{"compound": "tetragonal CuPt2Co", "space_group": "P4/mmm, no. 123", "method": "PBEsol", "lowest optical phonon at the zone centre (negative if imaginary) [cm⁻¹]": 87.68}
{"compound": "orthorhombic PbPtS", "space_group": "Pca2_1, no. 29", "method": "r²SCAN", "density of states within about 0.4 eV of the Fermi level [states/eV per atom]": 0.139}